DFT results

Within r²SCAN, the (010) Mn5Ge surface (Cmmm, orthorhombic) (remark: on the Mn side of (010), nearest to Mn) is found to have a DFT-r2SCAN reaction barrier for H2O dissociation from the adsorbed molecular precursor of 0.38 eV and a transition-state (TS) energy for H2O splitting at the r2SCAN level of -0.215 eV.
MgZnS2 (P-4m2) was studied in r²SCAN, where its volume per atom equals 21 Å^3/atom.
Within r2SCAN+rVV10, LaZrRh (P4/nmm, tetragonal) is found to have a net magnetization of 0.0 μB per atom.
Within r²SCAN, CrGe (P213, cubic) (transition: Néel) is found to have a magnetic energy difference E_disordered − E_ordered of 56 meV per spin, a local magnetic moment ratio m_disordered/m_ordered of 98 % and a pressure change on spin disordering of -0.5 GPa.
Within r2SCAN+rVV10, Tl2GeSe3 (P-1, triclinic) is found to have a formation energy from the elements of -0.4 eV atom⁻¹.
Within r²SCAN, Mn2RhSe4 (C2/m, monoclinic) is found to have a crystal elongation from the Wulff construction of 1.22, an ECS flatness of 1.73, a fraction of the Wulff shape covered by the predominant {hkl} family of 42 %, a Wulff-shape surface energy Σγ_hkl A_hkl/ΣA_hkl of 0.37 J m-2, a formation energy at a particle size of 5 nm of -0.617 eV atom⁻¹ and a Wadell sphericity of the Wulff polyhedron of 0.801.
Within r2SCANh, CaMg8Hg3S12 (P1, triclinic) is found to have a formation energy from the elements of -1.3 eV atom⁻¹.
DyPd2Si2 (I4/mmm, tetragonal) was studied in r²SCAN, where its crystal elongation from the Wulff construction equals 1, its ECS flatness equals 1.161, its fraction of the Wulff shape covered by the predominant {hkl} family equals 45 %, its Wulff-shape surface energy Σγ_hkl A_hkl/ΣA_hkl equals 1.46 J m-2, its formation energy at a particle size of 5 nm equals -0.785 eV atom⁻¹ and its Wadell sphericity of the Wulff polyhedron equals 0.94.
Y4N2Se2S (C2/m) was studied in r²SCAN, where its K_0 equals 77 GPa.
the (112) Mn2FeSn surface (Imm2, orthorhombic) was studied in r²SCAN (remark: on the second side of (112), N next to Mn, H to Fe and Mn), where its DFT-r2SCAN reaction barrier for NH3 dissociation from the adsorbed molecular precursor equals 0.92 eV, its DFT-r2SCAN reaction barrier for NH3 dissociation starting from the free molecule and clean surface equals 0.29 eV, its r2SCAN energy of NH3 fragments coadsorbed on neighboring sites equals -1.12 eV and its transition-state (TS) energy for NH3 splitting at the r2SCAN level equals 0.287 eV.
HfAuAl (P-6m2, hexagonal) was studied in r²SCAN, where its mass density equals 12.38 g cm⁻³, its decomposition energy (negative if stable) equals 30 meV/atom, its cohesive energy E_c equals 5.06 eV atom⁻¹ and its density of states at the Fermi level equals 0.43 per eV per atom.
Nb2PdSe6 (C2/m) was studied in GGA-PBEsol, where its formation energy from the elements equals -0.7 eV atom⁻¹.
Within rev-vdW-DF2, AcAlO3 (Pm-3m, cubic) is found to have a formation energy from the elements of -3.5 eV atom⁻¹.
Within r²SCAN, the (111) Ga4SnS4 surface (Pa-3, cubic) is found to have a VBM depth below vacuum of 6.0 eV.
Within r2SCAN+rVV10, the (001) surface plane of dimorphite (As4S3) is found to have an E_surf of 0.2 J m-2.
Na3Sr2SbO6 (Fddd) was studied in r²SCAN, where its net magnetization equals 0.0 μB per atom.
Within r²SCAN, the (001) Hf3AlGe5 surface (Amm2, orthorhombic) is found to have an E_surf of 1.2 J m-2.
Within the study of a defect (r2SCAN+rVV10, against HSE06's band edges), interstitial Na in Cu2ZnSnTe2Se2 (C2) is found to have a mid-gap defect formation energy in the most favourable chemical-potential limit of 1.30 eV and an interstitial E_f at E_F = E_g/2 (elemental chemical potential) of -0.50 eV.
Within r²SCAN, ScMgGa2 (Amm2, orthorhombic) is found to have a volume per atom of 20 Å^3/atom.
Within r²SCAN, Ba3MoN3 (P63/m, hexagonal) is found to have a G-modulus of 21 GPa and an E of 54 GPa.
Within r²SCAN, ZrNiZn4 (Pmma, orthorhombic) is found to have a formation energy from the elements of -0.3 eV atom⁻¹.
Within GGA-PBEsol, TaNb6Sb (Pm-3) is found to have a mass density of 9.95 g cm⁻³, a decomposition energy (negative if stable) of -3 meV/atom and a density of states at the Fermi level of 0.46 per eV per atom.
Within r2SCANh, In8GeSi7O28 (Cm) is found to have a formation energy from the elements of -2.4 eV atom⁻¹.
Within an estimate of Ce³⁺'s light (r2SCAN+U ΔSCF and a learned potential's force constants, scaled to measurement), BaMg2Si2O7 (Cmcm, orthorhombic) is found to have an estimated Ce³⁺ 5d→4f emission energy of 3.96 eV.
Within r²SCAN, the (12-38) surface of Ti3Ru4Si (R-3m) is found to have an E_surf of 3.0 J m-2.
When BaTiO3 (P4mm) is measured, the smallest direct gap is 3.05 eV (tetragonal, single crystal, 298 K, from k^2 extrapolation, optical absorption edge) and the band gap is 3.2 eV (tetragonal, approximate). tetragonal BaTiO3 (P4mm) was studied in HSE, where its calculated smallest direct gap equals 3.77 eV and its calculated electronic band gap E_g with SOC included equals 3.31 eV.
Pr2W3O12 (C2/c, monoclinic) was studied in r²SCAN, where its K_0 equals 68 GPa.
Within the study of a defect (r2SCAN, against HSE06's band edges), interstitial Ni in Hg3CdSe4 (Pmn21) is found to have a mid-gap defect formation energy in the most favourable chemical-potential limit of 0.55 eV and an interstitial E_f at E_F = E_g/2 (elemental chemical potential) of 0.32 eV.
Within r²SCAN, the (100) Zr3Si surface (P42/n, tetragonal) is found to have an E_surf of 1.9 J m-2.
Within r²SCAN, the (110) surface of Heusler Co2NbAl (Fm-3m) is found to have a C adsorption energy (r2SCAN) of 0.819 eV, a CH3 adsorption energy (r2SCAN) of -0.07 eV and a r2SCAN adsorption energy of C relative to that of CH3 of 0.89 eV.
A Fe-on-Si substitution (Fe_Si) in Be2Si2As3P (C2, monoclinic) was studied in the study of a defect (r2SCAN, against HSE06's band edges), where its mid-gap defect formation energy in the most favourable chemical-potential limit equals 1.54 eV.
Within r²SCAN, the (100) surface of Ni2AlO4 (Fd-3m) (remark: on the Al side of (100), next to Ni and O) is found to have a DFT-r2SCAN reaction barrier for H2 dissociation from the adsorbed molecular precursor of 0.77 eV, a DFT-r2SCAN reaction barrier for H2 dissociation starting from the free molecule and clean surface of 0.65 eV and a transition-state (TS) energy for H2 splitting at the r2SCAN level of 0.65 eV.